Simulation summary

According to r2SCAN, C1 Nb1 Ti1 (space group #164) (P-3m1 order with 12% unlike pairs) has a unit cell dimension a of 3.099 angstrom, a c-axis lattice parameter of 19.79 angstrom, a crystal density of 6.167 g/cc and an average nearest-neighbor distance of 2.154 angstrom.